Computed values

MACE-MPA-0 (machine-learned potential) gives AlIn<sub>4</sub>As<sub>3</sub>Sb<sub>2</sub> in No. 160 (+1.5% biaxial strain in the (0001) plane) (remark: without LO-TO splitting) a maximum zone-center phonon frequency (no LO-TO splitting) of 267 1/cm.

MACE-MPA-0 (machine-learned potential) predicts that the niobium cobalt sulfide NbCo<sub>3</sub>S<sub>4</sub> in No. 215 (remark: not the ground state; without LO-TO splitting) has a maximum zone-center phonon frequency (no LO-TO splitting) of 397 1/cm.

DFT-r2SCAN gives rhombohedral LaAlO3 in R-3c (-1.6% uniaxial strain along [0001]) (remark: without LO-TO splitting) a maximum zone-center phonon frequency (no LO-TO splitting) of 777 1/cm.

DFT-PBEsol predicts that Pb<sub>3</sub>S<sub>2</sub>Se in No. 71 (remark: without LO-TO splitting) has a maximum zone-center phonon frequency (no LO-TO splitting) of 203 1/cm.

MACE-MPA-0 (machine-learned potential) gives the indium bismuth tantalum oxide InBiTa<sub>2</sub>O<sub>8</sub> in No. 2 (+1.6% biaxial strain in the (001) plane, other dimensions held) (remark: without LO-TO splitting) a maximum zone-center phonon frequency (no LO-TO splitting) of 824 1/cm.

DFT-PBEsol gives the yttrium ruthenium aluminum silicide YRu<sub>2</sub>AlSi in No. 107 (remark: without LO-TO splitting) a maximum zone-center phonon frequency (no LO-TO splitting) of 409 1/cm.

DFT-r2SCAN gives CsAg₂RhCl₆ in R3̄, rhombohedral (remark: without LO-TO splitting) a maximum zone-center phonon frequency (no LO-TO splitting) of 309 1/cm.

r2SCAN+D3(BJ) predicts that In<sub>2</sub>Br<sub>4</sub>ICl in No. 8 (on the lattice of Sc2Br4ICl) (remark: without LO-TO splitting) has a maximum zone-center phonon frequency (no LO-TO splitting) of 242 1/cm.

DFT-r2SCAN predicts that the hafnium zirconium niobium nitride HfZr<sub>3</sub>Nb<sub>4</sub>N<sub>4</sub> in No. 107 (remark: without LO-TO splitting) has a maximum zone-center phonon frequency (no LO-TO splitting) of 550 1/cm.

PET-MAD-S 1.6 (machine-learned potential) gives Sn3Si7 in Imm2 (remark: without LO-TO splitting) a maximum zone-center phonon frequency (no LO-TO splitting) of 477 1/cm.

DFT-PBEsol gives the palladium sulfide Pd<sub>3</sub>S in No. 63 (remark: without LO-TO splitting) a maximum zone-center phonon frequency (no LO-TO splitting) of 379 1/cm.

DFT-HSE06 gives the strontium iridium cobalt boride SrIrCoB<sub>2</sub> in No. 119 (remark: without LO-TO splitting) a maximum zone-center phonon frequency (no LO-TO splitting) of 693 1/cm.